DFT results

DyRh₂Si₂ [I4/mmm] / DFT-r2SCAN / resistivity rise at 300 K 0.39 % per K / resistivity at 77 K 2.4 μΩ cm / resistivity of 8nm wire along best of three axes at 300 K 22 μΩ cm / current weighted mean free path at 300 K 9.6 nm / Drude lifetime at 300 K 14 fs / electronic thermal conductivity by Wiedemann Franz at 300 K 40 W/(m K)